PBE0-D3(BJ) gives the gas-phase reaction Pd(hfac)2 + HF → PdF(hfac) + Hhfac (hfac: hexafluoroacetylacetonato) (remark: not checked against measurements) an enthalpy change of the reaction at 298 K of 173.2 kJ mol⁻¹ and a ΔS of reaction at T = 298 K and p = 1 bar of 80 J/(mol K). PBE0-D3(BJ) gives the gas-phase reaction Ru(EtCp)Me(CO)2 + H2 → RuHMe(CO)2 + EtCpH (remark: not checked against measurements) an enthalpy change of the reaction at 298 K of 218.8 kJ mol⁻¹ and a ΔS of reaction at T = 298 K and p = 1 bar of 95 J/(mol K).